DFT results

According to DFT (r2SCAN), an O atom (bonded to 1 In, 1 Ga and 1 Zn; 2.56 Å from the defect) at an O vacancy (charge +2; the missing O was bonded to 2 Ga and 1 Zn; nearest metals Ga at 2.3 Å, Zn at 2.4 Å, Ga at 2.4 Å, Ga at 3.1 Å and In at 3.5 Å) in InGaZnO4 in the amorphous state (remark: not checked against measurements; a learned potential made the glass; without the cell's charged background, about 0.2 eV higher per unit of positive charge; with the core hole its sign may differ) has an O 1s XPS binding energy shift (initial-state approximation) referenced to the mean of all O sites in the defect-free film of 0.24 eV and an initial-state contribution to the O 1s binding energy shift, referenced to the same atom with no defect present of 0.38 eV.